Calculated properties

As dangling bond (backed by two Ga and one In) with O in place of the As near the interface of Al2O3 on In0.5Ga0.5As(110), 0.6 Å into the In0.5Ga0.5As from interface 1, the upper (110) face of In0.5Ga0.5As against Al2O3 / HISS (remark: one site in one model; one charge is only metastable; the same calculation in HSE06 missed its lab check) / +1/0 CTL relative to the In₀.₅Ga₀.₅As VBM: -0.56 eV